DFT results

Formula & Symmetry & System & Method & Result \\
\hline
SrCaAg$_2$O$_4$ & C2/m, monoclinic & - & PBEsol+D3(BJ) & CBM effective mass 0.45 m_e \\
Co$_3$Pd$_2$ & P4/mmm, tetragonal & same cell size and shape as Co$_3$Ni$_2$ & PBEsol+SOC & magnetization M 1.1 μ_B/atom \\